Simulation summary

[r²SCAN ΔSCF] amorphous-phase InGaZnO4, Ga atom (with a share of the trapped electrons; neighbours O at 1.89, 1.90 and 1.95 Å; nearest metal Zn at 2.50 Å; 1.47 Å from the defect) at an O vacancy (charge 0; the missing O was bonded to 1 Ga and 2 Zn; nearest metals Ga at 1.5 Å, Zn at 1.5 Å, Zn at 2.2 Å, Ga at 3.2 Å and Ga at 3.6 Å) (remark: not checked against measurements; a learned potential made the glass): core-level Ga 2p binding-energy shift (relative to its element's mean in the defect-free film) = -0.54 eV